With DFT-PBEsol, we obtain for a neutral Ge vacancy (next to 1 Ge, 2 Si and 1 Sn) in SnGe2Si13 (Cm) (32-atom cell) a computed electronic gap between occupied and empty levels of 0.000 eV. With PET-OMat-S (machine-learned potential), we obtain for the (110) surface plane of Hf3TaMn4 (P4/mmm, No. 123) (t_film = 8.7 Å) a γ_surf of 1.98 J/m2. Calculations on Zr2Ti3C4N (Immm, No. 71) with SCAN+rVV10 yield an electronic DOS in a window of about ±0.4 eV centered on the Fermi energy of 0.189 states/eV per atom. With r²SCAN+rVV10, we obtain for the (11-20) surface plane of ZnMoN2 (P63/mmc, No. 194) (t_film = 4.3 Å) a γ_surf of 2.91 J/m2. Calculations on Ca2AuO2Br (R-3m, No. 166) with r²SCAN+D4 yield a computed VBM–CBM gap of 3.25 eV. Calculations on a neutral S vacancy (site 3 of 5) in Sn4S5Te3 (P3m1) (36-atom cell, from the pure elements) with r²SCAN+D3(BJ)+SOC (remark: doubtful: it includes the strain energy of another functional's geometry) yield a formation energy of 2.60 eV. Calculations on the (100) surface plane of SrMg2InGe (I4mm, No. 107) (t_film = 9.1 Å) with DFT-HSE06 yield a computed VBM–CBM gap of 0.00 eV. With HISS, we obtain for Co replacing vanadium in VNbO4 (Pmma, No. 51) (substituted fraction x = 1/4) a computed electronic gap between occupied and empty levels of 2.770 eV, a total magnetization of the cell of 8 Bohr magnetons and a largest atomic spin magnetic moment of 2.661 Bohr magnetons. With DFT-PBEsol, we obtain for the (11-20) surface plane of Cd4Se3Te (R3m, No. 160) (t_film = 8.7 Å) an electron affinity of 4.25 eV. Calculations on a neutral Ta monovacancy (site 5 of 5) in Ta5WCN5 (Pm, No. 6) (24-atom cell, μi = μi(pure element)) with DFT-HSE06 (remark: doubtful: it includes the strain energy of another functional's geometry) yield a formation energy of 4.45 eV. With HISS, we obtain for Ca2PdCuAl4 (Amm2, No. 38) an electronic DOS in a window of about ±0.4 eV centered on the Fermi energy of 0.308 states/eV per atom. Calculations on the (010) surface plane of Sc3AsTe (P21/m, No. 11) (t_film = 5.9 Å) with DFT-r2SCAN yield a γ_surf of 1.22 J/m2.